Crystal & System & Theory & Remark & Bond dissociation energy at 0 K [eV] \\
\hline
gas-phase dissociation SiCl3(OiPr) → SiCl2(OiPr) + Cl & - & ωB97M-V//ωB97X-D3(BJ) & not checked against measurements & 4.90 \\
gas-phase dissociation (SiH2O)3 → H5O3Si3 (SMILES O1[SiH]O[SiH2]O[SiH2]1) + H & parent molecule: cyclotrisiloxane & B2GP-PLYP-D3(BJ)//ωB97X-D3(BJ) & not checked against measurements & 3.94 \\
gas-phase dissociation SnMe3(tBu) → SnMe3 + tBu & - & B2GP-PLYP-D3(BJ)//ωB97X-D3(BJ) & not checked against measurements & 2.61 \\
gas-phase dissociation IrCp(CO)(SMe2) → Ir(CO)(SMe2) + Cp & - & r2SCAN-D4//ωB97X-D3(BJ) & not checked against measurements & 3.51 \\
bond scission in a free TiF(NH2) molecule to form TiF and NH2 & - & PBE0-D3(BJ)//ωB97X-D3(BJ) & not checked against measurements & 3.91 \\
the gas-phase dissociation POBr3 → PBr3 + O & - & CCSD(T)//ωB97X-D3(BJ) & not checked against measurements & 5.08 \\
gas-phase dissociation Co(C2Me2)(CO)(NO) → Co(CO)(NO) + MeC≡CMe & C2Me2: 2-butyne & B2GP-PLYP-D3(BJ)//ωB97X-D3(BJ) & not checked against measurements & 1.60 \\
dissociation of FeI2(CO)4 into FeI(CO)4 and I in the gas phase & - & ωB97M-V//ωB97X-D3(BJ) & not checked against measurements & 1.72 \\
bond scission in a free MnH(CO)3 molecule to form MnH(CO)2 and CO & - & CCSD(T)//ωB97X-D3(BJ) & not checked against measurements; some of this molecule's thresholds have a large triples correction; a ground state's spin is unsure; spin-contaminated & 1.05 \\
dissociation of NbF4(NCO) into NbF3(NCO) and F in the gas phase & - & PBE0-D3(BJ)//ωB97X-D3(BJ) & not checked against measurements & 5.07 \\
gas-phase dissociation TeCl(SMe) → Te(SMe) + Cl & - & PBE0-D3(BJ)//ωB97X-D3(BJ) & not checked against measurements & 2.62 \\
gas-phase dissociation AlMe → Al + CH3 & - & B2GP-PLYP-D3(BJ)//ωB97X-D3(BJ) & not checked against measurements & 2.97 \\
gas-phase dissociation PH2(OMe) → PH(OMe) + H & - & ωB97M-V//ωB97X-D3(BJ) & not checked against measurements & 3.31 \\
the gas-phase dissociation BCl3(NHMe2) → BCl2(NHMe2) + Cl & - & CCSD(T)//ωB97X-D3(BJ) & not checked against measurements & 4.96 \\
the gas-phase dissociation CFClBr2 → CFClBr + Br & - & PBE0-D3(BJ)//ωB97X-D3(BJ) & not checked against measurements & 2.42 \\
dissociation of SiHBr into SiH and Br in the gas phase & - & ωB97M-V//ωB97X-D3(BJ) & not checked against measurements & 3.75 \\
gas-phase dissociation SiMe2Ph → SiMePh + CH3 & - & PBE0-D3(BJ)//ωB97X-D3(BJ) & not checked against measurements & 2.80 \\
bond scission in a free Te(CF3)Cl molecule to form TeCl and CF3 & - & CCSD(T)//ωB97X-D3(BJ) & not checked against measurements & 2.07 \\
gas-phase dissociation Al(iBu)3 → Al(iBu)2 + iBu & - & B2GP-PLYP-D3(BJ)//ωB97X-D3(BJ) & not checked against measurements & 3.34 \\
bond scission in a free BH(AsH3) molecule to form BH and AsH3 & - & PBE0-D3(BJ)//ωB97X-D3(BJ) & not checked against measurements; a ground state's spin is unsure; a species has a lower, rearranged form; the neutral has a lower form & 0.84 \\
dissociation of PO2F into PO2 and F in the gas phase & - & CCSD(T)//ωB97X-D3(BJ) & not checked against measurements & 5.15 \\
dissociation of CF3CH2OH into CF2CH2OH and F in the gas phase & parent molecule: 2,2,2-trifluoroethanol & B2GP-PLYP-D3(BJ)//ωB97X-D3(BJ) & not checked against measurements & 5.32 \\
bond breaking in a free NbS molecule to give neutral Nb and S atoms & - & ωB97M-V//ωB97X-D3(BJ) & not checked against measurements & 5.17 \\
dissociation of AcOH into OAc and H in the gas phase & parent molecule: acetic acid & r2SCAN-D4//ωB97X-D3(BJ) & not checked against measurements & 4.24 \\
dissociation of MoH2Cl4 into MoH2Cl3 and Cl in the gas phase & - & B2GP-PLYP-D3(BJ)//ωB97X-D3(BJ) & not checked against measurements; the neutral has a lower form & 2.07 \\
dissociation of NbFCl3 into NbCl3 and F in the gas phase & - & r2SCAN-D4//ωB97X-D3(BJ) & not checked against measurements & 5.69 \\
gas-phase dissociation EtOH → C2H5 + OH & parent molecule: ethanol & CCSD(T)//ωB97X-D3(BJ) & not checked against measurements & 3.96 \\
gas-phase dissociation NHEt → NEt + H & parent molecule: ethylaminyl radical & ωB97M-V//ωB97X-D3(BJ) & not checked against measurements & 3.63 \\
bond scission in a free FeBr2(CO)4 molecule to form FeBr2(CO)3 and CO & - & ωB97M-V//ωB97X-D3(BJ) & not checked against measurements; a ground state's spin is unsure & 0.70 \\
bond breaking in a free TeCl molecule to give neutral Te and Cl atoms & - & B2GP-PLYP-D3(BJ)//ωB97X-D3(BJ) & not checked against measurements & 2.57 \\
gas-phase dissociation CH2(SiMe3)2 → CH2SiMe3 + SiMe3 & parent molecule: bis(trimethylsilyl)methane & B2GP-PLYP-D3(BJ)//ωB97X-D3(BJ) & not checked against measurements & 3.89 \\
the gas-phase dissociation InBr3(SMe2) → InBr2(SMe2) + Br & - & r2SCAN-D4//ωB97X-D3(BJ) & not checked against measurements & 3.38 \\